| Formula | System | Functional | Remark | Effective correlation energy U (charge 0) [eV] |
|---|---|---|---|---|
| interstitial H near the interface of SiO2 on Si(001) (model 2) | 0.1 Å into the Si from interface 2, bonded to 2 Si at charge +1, bonded to 1 Si at charge -1 | DFT (r2SCAN) | one site in one model; the same calculation in HSE06 missed its lab check | 0.59 |